Formula; Case; Theory; Remark; Result
m-HfO2; Co_i, net spin 0 μB at charge -1 and 1 μB at charge -2; HISS; "a lower electronic state was found; one charge is never the lowest (negative U); from an extrapolated curve; such values missed their lab check"; Franck–Condon shift d_FC in charge state -2, from the geometry of charge state -1 1.14 eV
a-In-Ga-O (cation ratio In:Ga = 3:1); "O atom (bonded to 2 In and 1 Ga; 3.64 Å from the defect) at an O vacancy holding two H (charge 0; as two H on metals; the missing O was bonded to 3 In; nearest metals In at 1.9 Å, In at 2.1 Å, In at 2.1 Å, In at 3.7 Å and In at 3.7 Å)"; LAK on r2SCAN geometries; "such values missed their lab check; a learned potential made the glass"; ¹⁷O C_Q 4.80 MHz
dissociation of adsorbed CHCHCCHCHO into adsorbed CCHCCHCHO and H on Ru(0001); -; RPBE//rev-vdW-DF2; -; E_TS − E_IS, with the adsorbed reactant as initial state 0.39 eV
the gas-phase reaction Hf(CH3O)(MeCp)2(CH3) + SiH3OH → Hf(OSiH3)(CH3O)(MeCp)(CH3) + MeCpH; "second reactant: a molecular model of a lone silanol, in its smallest model; surface modeled: silica; MeCpH: 1-methylcyclopentadiene"; ωB97M-V//ωB97X-D3(BJ); not checked against measurements; "H(products) − H(reactants) at 298 K -19.8 kJ/mol; reaction Gibbs free energy (T = 100 °C, p = 1 bar) -36.1 kJ/mol; reaction Gibbs free energy (T = 200 °C, p = 1 bar) -39.3 kJ/mol; reaction Gibbs free energy (T = 300 °C, p = 1 bar) -42.2 kJ/mol; reaction Gibbs free energy (T = 400 °C, p = 1 bar) -44.9 kJ/mol"
reaction N(CH3)2* + N2H4* → HN(CH3)2* + NH2NH* on N-terminated ε-TaN(10-11); -; harmonic transition-state theory on r2SCAN+rVV10//rev-vdW-DF2; the same calculation in rev-vdW-DF2 missed its lab check on barriers; "base-10 logarithm of the per-site forward rate constant in s⁻¹ at 200 °C and unit coverages 9.5; base-10 logarithm of the per-site forward rate constant in s⁻¹ at 300 °C and unit coverages 10.0; base-10 logarithm of the per-site forward rate constant in s⁻¹ at 400 °C and unit coverages 10.4; log10 of the reverse reaction rate per site in s⁻¹ at unit coverages and 300 °C 4.9"
an N dangling bond (backed by three Ga) near the interface of Si3N4 on the polar faces of Al0.25Ga0.75N; 1.0 Å into the Al0.25Ga0.75N from interface 2, the N face, (000-1), of Al0.25Ga0.75N against Si3N4; HSE; one site in one model; "spin-only total magnetic moment of the supercell, charge state 0 1 Bohr magnetons; minimum bond length at the N atom (N–Ga bond), charge state 0 1.913 Å; IAO partial charge on N (charge state 0) -0.60 e; largest Hirshfeld-projected spin on any one atom, an N atom, charge state 0 0.71 Bohr magnetons"
isolated neutral Ga–Pb atom pair; lowest electronic state found, positive if the Pb end is positive; scalar-relativistic r2SCAN; -; "permanent dipole moment (PDM) at R = 0.8 Å -3.16 D; permanent dipole moment (PDM) at R = 0.9 Å -1.03 D; permanent dipole moment (PDM) at R = 1 Å -0.43 D; permanent dipole moment (PDM) at R = 1.1 Å 0.05 D; permanent dipole moment (PDM) at R = 1.2 Å 0.26 D; permanent dipole moment (PDM) at R = 1.3 Å 0.30 D"
ZB Al0.83Sc0.17N containing 4.17% indium (cation basis); stress-free, one quasi-random Al38Sc8In2N48 cell; GGA-PBEsol; not checked against measurements; energy above the wurtzite phase 63.5 meV per formula unit